| formula | symmetry | theory | result |
|---|---|---|---|
| LaRhPtGa2 | P4/nmm | DFT-r2SCAN | atomic volume 19.2 A^3/atom |
| Mn₃FeP₄O₁₆ | Pm, no. 6 | r2SCAN+U | magnetisation μ_0M 0.042 T |